Calculated properties

the product complex of the gas-phase ligand exchange Al(C2H5)3 + SiH2Cl2 → Al(C2H5)2Cl + SiH2ClCH2CH3, singlet
functional: ωB97M-V//ωB97X-D3(BJ)
remark: not checked against measurements
enthalpy minus the summed enthalpies of the isolated reactants, all at 298 K: -140.0 kJ/mol

reactant complex of the gas-phase abstraction Ir(MeCp)(chd) + NH2 → Ir(cyclo[C(CH2)CHCHCHCH])(chd) + NH3, doublet; chd: 1,3-cyclohexadiene
functional: PBE0-D3(BJ)//ωB97X-D3(BJ)
remark: not checked against measurements
enthalpy minus the summed enthalpies of the isolated reactants, all at 298 K: -10.0 kJ/mol

exit-channel complex of the gas-phase IrF6 + AlH(CH3)2 → IrHF5 + Al(CH3)2F ligand exchange, quartet
functional: PW6B95-D3(BJ)//ωB97X-D3(BJ)
remark: not checked against measurements; strong spin-orbit coupling is left out
enthalpy minus the summed enthalpies of the isolated reactants, all at 298 K: -507.7 kJ/mol

the reactant complex of the gas-phase ligand exchange HfF4 + AlH(CH3)2 → HfHF3 + Al(CH3)2F, singlet
functional: r2SCAN-D4//ωB97X-D3(BJ)
remark: not checked against measurements
enthalpy minus the summed enthalpies of the isolated reactants, all at 298 K: -94.3 kJ/mol

product complex of the gas-phase protolysis Ir(acac)(cod) + HCl → Ir(cod)Cl + Hacac, singlet; Hacac: acetylacetone (enol), acac: acetylacetonate, cod: 1,5-cyclooctadiene
functional: ωB97M-V//ωB97X-D3(BJ)
remark: not checked against measurements
enthalpy minus the summed enthalpies of the isolated reactants, all at 298 K: -44.4 kJ/mol

the product complex of the gas-phase reaction Hf(N(CH3)2)3Cp + C6H5OH → Hf(OC6H5)(N(CH3)2)2Cp + HN(CH3)2, singlet; second reactant: a molecular model of a phenolic hydroxyl; surface modeled: an oxidised carbon mask, or a resist
functional: r2SCAN-D4//ωB97X-D3(BJ)
remark: not checked against measurements
enthalpy minus the summed enthalpies of the isolated reactants, all at 298 K: -127.7 kJ/mol

entrance-channel complex of the gas-phase HfF4 + CH3 → HfF3 + CH3F abstraction, doublet
functional: PW6B95-D3(BJ)//ωB97X-D3(BJ)
remark: not checked against measurements; strong spin-orbit coupling is left out
enthalpy minus the summed enthalpies of the isolated reactants, all at 298 K: -21.9 kJ/mol

intermediate formed when WCl6 undergoes gas-phase ligand exchange with BH3 to yield WHCl5 and BH2Cl, singlet, with both the old and the new bonds
functional: PW6B95-D3(BJ)//ωB97X-D3(BJ)
remark: not checked against measurements
enthalpy minus the summed enthalpies of the isolated reactants, all at 298 K: -54.7 kJ/mol